Computed values

- gaseous B(allyl)Me2, name: (allyl)dimethylborane: ωB97M-V without VV10//ωB97X-D3(BJ) dipole moment 0.59 D
- gaseous In(acac), acac: acetylacetonato: PBE0-D3(BJ) dipole moment 1.73 D, HOMO energy -6.55 eV, calculated HOMO-LUMO gap 5.37 eV, zero-point energy 293.3 kJ/mol, standard entropy at 298 K 407 J/(mol K), harmonic wavenumber of the strongest infrared band 1649 cm-1
- gaseous Ti(iBu)(NMe2)3: PBE0-D3(BJ) dipole moment 1.50 D, HOMO energy -6.10 eV, calculated HOMO-LUMO gap 5.66 eV, zero-point energy 959.3 kJ/mol, standard entropy at 298 K 630 J/(mol K), harmonic wavenumber of the strongest infrared band 2972 cm-1
- gaseous Rh(CH3CH(CH3)O)(CO)2: ωB97X-D3(BJ) dipole moment 2.29 D
- gaseous SiCl3NHNH2: ωB97X-D3(BJ) dipole moment 1.12 D
- gaseous TiC6Cl2H14O2, the monomer of Ti2(OiPr)4Cl4, from the crystal with space group P21/c, 2 formula units per primitive cell: rev-vdW-DF2 dipole moment 5.25 D
- gaseous [V(OEt)4]2: PBE0-D3(BJ) (remark: a ground state's spin is unsure) dipole moment 0.46 D, HOMO energy -6.38 eV, calculated HOMO-LUMO gap 4.45 eV, zero-point energy 1489.0 kJ/mol, standard entropy at 298 K 942 J/(mol K), harmonic wavenumber of the strongest infrared band 1143 cm-1
- gaseous WO(SiH2ClO)Cl3: ωB97X-D3(BJ) dipole moment 3.17 D